Simulation summary

- LaIrSi₃ (space group I4mm): DFT-PBEsol (remark: without LO-TO splitting) highest-frequency Γ mode without LO–TO splitting 385 1/cm